Simulation summary

| Crystal | Space group | System | Functional | Volume [Å³ per atom] |
|---|---|---|---|---|
| In4S3 | R-3m, no. 166 | - | LDA | 22.4 |
| ordered Cd0.5Hg0.5Se0.75Te0.25 | P3m1, no. 156 | - | HSE06 | 30.7 |
| K3SeH | Pm-3m | - | PET-OMAD-S (machine-learned potential) | 26.4 |
| ordered ZnSe0.25S0.5Te0.25 | I-4, no. 82 | +2% biaxial strain in the (100) plane | Stillinger-Weber (force field) | 23.2 |
| Sr2Fe2OSe2F2 | I4/mmm | at 4 GPa | r2SCAN | 16.4 |
| Ba3Al2MoO9 | P-3m1, no. 164 | at 4 GPa | r2SCAN | 12.1 |
| Cd3TeS2 | C2, no. 5 | - | PET-OMat-S (machine-learned potential) | 25.9 |
| PdGa2 | Fm-3m, no. 225 | - | HSE06 | 17.4 |